First-principles data

| Compound | Symmetry | Functional | Result | experiment |
|---|---|---|---|---|
| Th3Si4I2 | #164 | r²SCAN+rVV10 | D_calc 7.45 g cm⁻³; energy relative to the most stable decomposition products 33 meV atom⁻¹; E_coh 5.51 eV/atom; density of states at the Fermi level 0.47 per eV per atom | - |
| InOCl | C2/m | HSEsol | calculated minimum direct energy gap 3.84 eV; D_calc 4.94 g cm⁻³; energy relative to the most stable decomposition products 61 meV atom⁻¹ | InOCl (Pmmn): density 4.64 g/cm³ |